Simulation summary

trigonal BiCdSb (P3m1), (11-20) face, 6.4 Å thick layer by DFT (LDA) (remark: doubtful: it includes the strain energy of another functional's geometry) => surface energy σ 0.53 J m-2
tetragonal ZnCd2SeTe2 (I-4m2), (100) face, 6.6 Å thick layer by rVV10 (remark: doubtful: it includes the strain energy of another functional's geometry) => surface energy σ 0.42 J m-2